Crystal & Space group & Case & Method & Surface formation energy [J/m2] \\
\hline
AlAu$_{4}$Cu$_{3}$ & No. 139 & (100)-oriented surface & r2SCAN meta-GGA & 1.19 \\
α-Bi$_{2}$O$_{3}$ & - & (11$\bar{1}$)-oriented surface & r²SCAN+rVV10 & 0.52 \\